{"compound": "alpha-Zn3P2", "space_group": "P42/nmc", "system": "at 20 GPa", "method": "B3LYP", "theoretical energy band gap [eV]": 1.3, "expt.": "Zn3P2 (tetragonal, P42/nmc) at ambient pressure: band gap 1.5 eV (direct)"}
{"compound": "Ta3In2", "space_group": "R-3m", "system": "at 2 GPa", "method": "HSE06", "theoretical energy band gap [eV]": 0.0}
{"compound": "PbSnRu", "space_group": "No. 46", "method": "HSE06", "theoretical energy band gap [eV]": 0.0}
{"compound": "SnCoCuS₄", "space_group": "No. 74", "method": "HSE12s", "theoretical energy band gap [eV]": 1.4}
{"compound": "Al₃CuPtRu", "space_group": "No. 65", "method": "SG4", "theoretical energy band gap [eV]": 0.0}
{"compound": "In₄PAs₂Sb", "space_group": "No. 115", "method": "LDA", "theoretical energy band gap [eV]": 0.0}
{"compound": "HfPb₂O₄", "space_group": "No. 139", "system": "on the lattice of Ba2HfO4", "method": "rSCAN", "theoretical energy band gap [eV]": 2.1}
{"compound": "C14H14N4O6", "space_group": "P-1", "system": "at 4.5 GPa", "method": "RS-DDH", "theoretical energy band gap [eV]": 4.5}
{"compound": "ordered ZnTe₀.₇₅S₀.₂₅", "space_group": "No. 38", "method": "M08-SO", "theoretical energy band gap [eV]": 3.2}
{"compound": "BiSb3P4S4", "space_group": "P1", "method": "B3PW91", "theoretical energy band gap [eV]": 1.8}
{"compound": "PtLi₂F₆", "space_group": "No. 225", "method": "HSE06", "theoretical energy band gap [eV]": 4.8}
{"compound": "CdPb₄S₄Te", "space_group": "No. 87", "method": "HSE06", "theoretical energy band gap [eV]": 1.2}